DFT results

Q: What does PBEsol give for an As atom occupying a Hf lattice site in baddeleyite-type HfO₂ (charge +1)?
A: The As self-force constant along the softest principal axis is 22.4 eV/Å², the middle eigenvalue of the on-site force-constant matrix of As is 26.7 eV/Å² and the on-site spring constant k_max of arsenic in the direction of greatest stiffness is 30.3 eV/Å².